bare Ir(111), band of the skeletal bend at Si bonded to three F and Ir (mixed with the Ir-Si stretch of Si bonded to three F and Ir; the higher in wavenumber of 2 such; one mode per cell) at the reacting site before the step F* + SiF3* → SiF4 (earlier: SiF4 dissociates at its bond to F), 1.0 nm² cell by r2SCAN+rVV10 → fraction of the band's vibrational character from the assigned motion 67 %